Simulation summary

1. orthorhombic BeIBr [No. 46], -1.2% (001) biaxial strain: PBE+D3(BJ) energy relative to the unstrained cell 0.669 meV/atom, mean in-plane stress, positive in tension -0.299 GPa
2. delta-MoN [No. 186], +1% (0001) biaxial strain: MACE-MPA-0 (machine-learned potential) energy relative to the unstrained cell 3.121 meV/atom, mean in-plane stress, positive in tension 4.871 GPa